CF3 on am-HfO2 with a surface OH concentration of 6.7×10¹⁴ cm⁻², intact molecule, surface coverage 0.84 nm^-2; RPBE-D3//r²SCAN+rVV10 (remark: not checked against measurements; one small patch, and a learned potential made the glass); adsorption energy, negative when adsorption is favourable -0.12 eV
SiO2 on Si(110), O atom (bonded to 2 Si at 1.63 to 1.64 Å with an angle of 125°; 2.5 Å from the defect's centre; 1.1 Å into the amorphous SiO2 from the interface) at interstitial H (charge +1; 1.4 Å into the Si from the interface) in a stack; r²SCAN ΔSCF on HSE06 geometries (remark: atoms' shifts narrowly missed their lab check; one small model of the interface); core-level shift (CLS) of O 1s from its mean binding energy inside the pristine (defect-free) amorphous SiO2 -0.34 eV
gas-phase protolytic ligand exchange between TiI4 and CH3CH(CH3)OH forming Ti(CH3CH(CH3)O)I3 and HI; transition-state theory with Eckart tunneling on PBE0-D3(BJ)//ωB97X-D3(BJ) (remark: the same calculation in ωB97M-V missed its lab check on rates); log10 of the high-pressure-limit rate constant (cm³ molecule⁻¹ s⁻¹) at 100 °C -15.8; log10 of the high-pressure-limit rate constant (cm³ molecule⁻¹ s⁻¹) at 200 °C -15.6; log10 of the high-pressure-limit rate constant (cm³ molecule⁻¹ s⁻¹) at 300 °C -15.5; log10 of the high-pressure-limit rate constant (cm³ molecule⁻¹ s⁻¹) at 400 °C -15.3
pristine (111) facet of Cu, ordered monolayer of the sulfonic acid C12H26O3S (R-SO3H → RSO3* + ½ H2, R = dodecyl), packing density 4.55 molecules/nm², 1 per supercell; rev-vdW-DF2; number of gauche dihedrals in the tail chains 0 per cell; average number of bonds anchoring the adsorbate to the surface 3 per molecule; mean bond length between adsorbate O and surface Cu 2.18 Å
hydroxylated hexagonal La2O3(0001), with 10.0 OH per nm², reaction O-Hf(NEtMe)3* + H2O → O-Hf(NEtMe)2(OH)* + HNEtMe (co-reactant's ligand exchange; following O-H* + Hf(NEtMe)4 → O-Hf(NEtMe)3* + HNEtMe; the grafted Hf is bonded to one O and one OH of the surface), 1.20 nm² cell; transition-state theory on RPBE//r²SCAN+rVV10 (remark: r2SCAN+rVV10 missed its lab check on barriers; the barrier may be largely the molecule's release from another site); log rate (base 10, s⁻¹ per free site) with the gas at 1 Torr as the initial state, at 400 °C 0.5; log10 k (s⁻¹) for barrier crossing from the adsorbed state, 100 °C 7.9; log10 k (s⁻¹) for barrier crossing from the adsorbed state, 200 °C 8.9; log10 k (s⁻¹) for barrier crossing from the adsorbed state, 300 °C 9.6
adsorbed H2 on Ru(0001) with preadsorbed H at 13.8 atoms/nm², simulation cell of 1.02 nm² in the surface plane; rev-vdW-DF2; q_Bader(ads) -0.04 e; ΔΦ (after minus before adsorption) -0.19 eV; highest unscaled harmonic adsorbate frequency ω_max 2120 cm-1
gas-phase dissociation Si(nBu)F3 → SiF3 + nBu; ωB97M-V//ωB97X-D3(BJ) (remark: not checked against measurements); ΔE_diss(0 K) 4.29 eV
Sn-doped monoclinic ZrO2 (P21/c) with 3.12% of cation sites doped and uncompensated O vacancies on 3.12% of O sites, relaxed lattice parameters and positions (zero stress), one Zr31SnO62 SQS, no configurational averaging; r²SCAN+rVV10; calculated density 5.821 g cm⁻³; effective IR-active phonon frequency 349 cm-1
an isolated pair of neutral W and Re atoms, lowest electronic state found; scalar-relativistic r²SCAN; highest occupied molecular orbital energy at a separation of 1 Å -3.64 eV; highest occupied molecular orbital energy at a separation of 1.1 Å -3.52 eV; highest occupied molecular orbital energy at a separation of 1.2 Å -3.57 eV; highest occupied molecular orbital energy at a separation of 1.3 Å -3.62 eV; highest occupied molecular orbital energy at a separation of 1.4 Å -3.69 eV; highest occupied molecular orbital energy at a separation of 1.5 Å -3.77 eV
aqueous Sn–N bond cleavage by H2O in Sn(OH)3-NHSn(OH)3 (oxidized Sn nitride surface cluster), 3 extra explicit H2O, pure water, hydrolysis reaction; ωB97M-V/SMD//B3LYP-D4 (remark: this method missed its lab check; the metal has fewer neighbors than in many solids, so may react far more easily than its film; the metal may hold too few waters; ωB97M-V's barriers on metals are below measured ones; forms with a further bridge, which can be much lower, were left out); ΔG‡(25 °C, largest rise from reactants or any earlier minimum) 50.7 kJ mol⁻¹; decadic logarithm of the Eyring–Polanyi rate per bond in s⁻¹ at 25 °C in neat water 3.9
monoclinic ZrO2 (P21/c), La on Zr's site next to interstitial H, charge -2, C1 symmetry, local vibrational mode: the 3rd highest of 3; HSE06 at r²SCAN's lattice; harmonic vibrational frequency (72-site supercell, single k-point) 940 cm-1
Cl on O's site in amorphous InGaZnO4 (cooled at 3 K/ps), at an O site originally bonded to Ga at 1.87 Å, Zn at 2.06 Å, In at 2.12 Å, Fermi level at the conduction band minimum, against ½Cl2 and ½O2; HISS (remark: a learned potential made the glass; not checked against measurements; one site in one model); ΔE_f (charge +1) 1.35 eV; ΔE_f (charge -1) 2.17 eV